formula	case	method	remark	result
bare W(110)	(tert-butylimido)tris(dimethylamido)tantalum adsorbed on a full inhibitor layer of aniline (bound by aniline → C6H6N* + ½ H2; 2.0 per nm²), less one molecule per cell,, 1.48 nm² cell, gas at 10 Pa	transition-state theory on optB88-vdW//r²SCAN+rVV10	not checked against measurements; with estimated vibrations	log10 of the equilibrium fractional coverage of the molecular (non-dissociated) precursor state at 250 °C, ignoring its reactions 0.0
amorphous SiO2 with 4.1 OH per nm²	MoCl5 adsorbed on a full inhibitor layer of methanesulfonic acid (bound by MeSO3H + OH* → CH3SO3* + H2O; 3.4 per nm²), less one molecule per cell,, 1.45 nm² cell, gas at 10 Pa	transition-state theory on HSE06-D3(BJ)//r²SCAN+rVV10	not checked against measurements; one patch of a glass that a learned potential made; the slab has a lower form; with estimated vibrations	log10 of the equilibrium fractional coverage of the molecular (non-dissociated) precursor state at 400 °C, ignoring its reactions -6.8
a-Si3N4 with an areal density of 4.3 per nm² for NH2 and 4.3 per nm² for NH	bis(ethylcyclopentadienyl)ruthenium adsorbed on a full inhibitor layer of CF3COOH (bound by CF3COOH + NH2* → C2O2F3* + NH3; 3.4 per nm²), 1.16 nm² slab cell, gas phase at 10 Pa	transition-state theory on optB88-vdW//r²SCAN+rVV10	not checked against measurements; one patch of a glass that a learned potential made; the slab has a lower form; with estimated vibrations	log10 of the equilibrium fractional coverage of the molecular (non-dissociated) precursor state at 250 °C, ignoring its reactions -6.0
clean Ru(0001) surface	dicarbonyl(cyclopentadienyl)cobalt adsorbed on a full inhibitor layer of butanethiol (bound by BuSH → C4H9S* + ½ H2; 5.7 per nm²), 1.57 nm² slab cell, gas phase at 10 Pa	transition-state theory on optB88-vdW//r²SCAN+rVV10	not checked against measurements; with estimated vibrations	log10 of the equilibrium fractional coverage of the molecular (non-dissociated) precursor state at 250 °C, ignoring its reactions -9.0
clean Cu(111) surface	HfI4 adsorbed on a full inhibitor layer of 3-hexyne (bound by hexyne → C6H9* + ½ H2; 2.7 per nm²), less one molecule per cell,, 1.48 nm² slab cell, gas phase at 10 Pa	transition-state theory on r²SCAN+rVV10	not checked against measurements; the inhibitors move aside, over an unknown barrier; with estimated vibrations	log10 of the equilibrium fractional coverage of the molecular (non-dissociated) precursor state at 250 °C, ignoring its reactions 0.0
clean amorphous Al2O3	MoCl5 adsorbed on a full inhibitor layer of (dimethylamino)trimethylsilane (bound by SiMe3(NMe2) → SiC4H12N* + CH3*; 0.9 per nm²), 1.11 nm² slab cell, gas phase at 10 Pa	transition-state theory on rev-vdW-DF2//r²SCAN+rVV10	not checked against measurements; one patch of a glass that a learned potential made; with estimated vibrations	log10 of the equilibrium fractional coverage of the molecular (non-dissociated) precursor state at 400 °C, ignoring its reactions -5.3
amorphous HfO2 film surface with an areal OH density of 6.7/nm²	tetrakis(tert-butoxo)hafnium adsorbed on a full inhibitor layer of butanethiol (bound by BuSH + OH* → C4H9S* + H2O; 3.3 per nm²), 1.19 nm² slab cell, gas phase at 10 Pa	transition-state theory on HSE06-D3(BJ)//r²SCAN+rVV10	not checked against measurements; crowded by its periodic images; one patch of a glass that a learned potential made; with estimated vibrations	log10 of the equilibrium fractional coverage of the molecular (non-dissociated) precursor state at 250 °C, ignoring its reactions -7.2
bare TiN(100) slab	bis(tert-butylimido)bis(dimethylamido)molybdenum adsorbed on a full inhibitor layer of butanal (bound by butanal → C4H7O* + ½ H2; 5.6 per nm²), less one molecule per cell,, 1.78 nm² slab cell, gas phase at 10 Pa	transition-state theory on r²SCAN+rVV10	not checked against measurements; with estimated vibrations	log10 of the equilibrium fractional coverage of the molecular (non-dissociated) precursor state at 250 °C, ignoring its reactions -8.7
clean Mo(110) surface	MoOCl4 adsorbed on a full inhibitor layer of butanethiol (bound by BuSH → C4H9S* + ½ H2; 5.9 per nm²), less one molecule per cell,, 1.54 nm² slab cell, gas phase at 10 Pa	transition-state theory on optB88-vdW//r²SCAN+rVV10	not checked against measurements; its electronic state is in doubt; the inhibitors move aside, over an unknown barrier; with estimated vibrations	log10 of the equilibrium fractional coverage of the molecular (non-dissociated) precursor state at 400 °C, ignoring its reactions 0.0
amorphous TiO2 film surface with an areal OH density of 4.1/nm²	HfCl4 adsorbed on a full inhibitor layer of butanethiol (bound by BuSH + OH* → C4H9S* + H2O; 2.7 per nm²), less one molecule per cell,, 1.46 nm² slab cell, gas phase at 10 Pa	transition-state theory on ωB97M-V//r²SCAN+rVV10	not checked against measurements; one patch of a glass that a learned potential made; with estimated vibrations	log10 of the equilibrium fractional coverage of the molecular (non-dissociated) precursor state at 250 °C, ignoring its reactions 0.0
dimerized Si(100)-(2×1) surface saturated with one H atom per dimer atom	GeCl4 adsorbed, 1.18 nm² slab cell, gas phase at 10 Pa	transition-state theory on r²SCAN+rVV10	not checked against measurements	log10 of the equilibrium fractional coverage of the molecular (non-dissociated) precursor state at 250 °C, ignoring its reactions -9.5
clean C54-TiSi2(001)	RuO4 adsorbed, 1.57 nm² slab cell, gas phase at 10 Pa	transition-state theory on r²SCAN+rVV10	not checked against measurements; includes a rearrangement of the surface; the adsorbed molecule has a nearly broken bond; the slab has a lower form	log10 of the equilibrium fractional coverage of the molecular (non-dissociated) precursor state at 250 °C, ignoring its reactions 0.0